an O vacancy with added S near the interface of amorphous Al2O3 on amorphous InGa3Zn2O8, 0.3 Å into the amorphous InGa3Zn2O8 from interface 1 / hybrid DFT (HSE06) (remark: one site in one model; the glass itself may hold the carrier; includes a wider rearrangement of the stack; an unsure charge correction; this method missed its lab check) / thermodynamic transition level ε(+4/0) relative to the valence band maximum of amorphous InGa3Zn2O8 1.96 eV
oxygen vacancy (V_O) close to the interface between amorphous HfO2 and amorphous InGa3Zn2O8, 2.0 Å from interface 2 in a-HfO2, coordinated by 3 Hf / HISS (remark: one site in one model; one charge is only metastable; a charge may be bound only by the small cell; the same calculation in HSE06 missed its lab check) / thermodynamic transition level ε(+1/0) relative to the valence band maximum of amorphous InGa3Zn2O8 4.50 eV